Simulation summary

formula & space group & case & functional & true tensile stress (at 1% tensile strain) [GPa] & true tensile stress (at 2.5% tensile strain) [GPa] & true tensile stress (at 5% tensile strain) [GPa] & true tensile stress (at 7.5% tensile strain) [GPa] & true tensile stress (at 10% tensile strain) [GPa] & true tensile stress (at 12.5% tensile strain) [GPa] \\
\hline
Si & Fd-3m & ordered alloy with Ge on 1 of 16 Si sites, neutral Si15Ge cell of symmetry F-43m, in tension along [111], other stresses relaxed & r2SCAN meta-GGA & 1.89 & 4.64 & 8.92 & 12.7 & 16.0 & 18.5 \\